Calculated properties

Calculations on TiTa3WB5O20 (No. 44) with HSE06 hybrid DFT yield a net magnetic moment of 0.00 μB per atom. Calculations on Ga3TiS6 (No. 162) with r2SCAN+rVV10 (remark: the magnetic order is undecided) yield a net magnetic moment of 0.00 μB per atom. Calculations on BiAl2O5 (No. 26) with r2SCAN+rVV10 yield a net magnetic moment of 0.00 μB per atom. Calculations on In2GeTe4 (No. 2) with r2SCAN+rVV10 yield a net magnetic moment of 0.00 μB per atom.